DFT results

A 2D sheet of ordered In₀.₅Ga₀.₅Te was studied in r²SCAN+D3(BJ), where its a-axis length equals 4.182 angstrom, its mean nearest-neighbor separation equals 2.684 angstrom and its out-of-plane distance between the outermost atoms equals 5.278 angstrom.

Within DFT (PBEsol), NiSi₂ (No. 225) is found to have an a-axis length of 5.389 angstrom, a D_calc of 4.874 g/cm³, a mean nearest-neighbor separation of 2.334 angstrom and an average distance from Ni to its 8 nearest neighbors of 2.334 angstrom. Measurements on NiSi2 (Fm-3m) find a = 5.395 Å (fluorite) and a density of 4.8 g/cm³ (300 K).

A 2D sheet of TaSTe (two layers, turned 180°, S over S) was studied in PBE+D3(BJ), where its a-axis length equals 3.483 angstrom, its mean nearest-neighbor separation equals 2.577 angstrom, its out-of-plane distance between the outermost atoms equals 9.720 angstrom and its vertical separation of the two layer centers equals 6.344 angstrom.

HfZrVN₃ (No. 156) was studied in DFT (PBE) (remark: doubtful), where its a-axis length equals 3.163 angstrom, its unit cell dimension c equals 7.553 angstrom, its D_calc equals 9.200 g/cm³, its mean nearest-neighbor separation equals 2.190 angstrom and its average distance from V to its 6 nearest neighbors equals 2.154 angstrom.

Within rev-vdW-DF2, a sheet of PbSb2Te4 (two layers, parallel, Te over Sb) is found to have an a-axis length of 4.363 angstrom, a mean nearest-neighbor separation of 3.099 angstrom, an out-of-plane distance between the outermost atoms of 25.62 angstrom and a vertical separation of the two layer centers of 14.35 angstrom.

Within rev-vdW-DF2, a sheet of WSeTe (two layers, parallel, Se over Te) is found to have an a-axis length of 3.415 angstrom, a mean nearest-neighbor separation of 2.615 angstrom, an out-of-plane distance between the outermost atoms of 10.98 angstrom and a vertical separation of the two layer centers of 7.468 angstrom.

A 2D sheet of Bi₂Te₃ (two layers, turned 180°, Te over Te) was studied in PBE+D3(BJ), where its a-axis length equals 4.335 angstrom, its mean nearest-neighbor separation equals 3.089 angstrom, its out-of-plane distance between the outermost atoms equals 18.93 angstrom and its vertical separation of the two layer centers equals 11.35 angstrom.

Within DFT (PBEsol), CoNiGeSi (No. 25) is found to have an a-axis length of 2.974 angstrom, a unit-cell edge length b of 3.344 angstrom, a unit cell dimension c of 4.754 angstrom, a D_calc of 7.668 g/cm³, a mean nearest-neighbor separation of 2.352 angstrom and an average distance from Ni to its 6 nearest neighbors of 2.378 angstrom.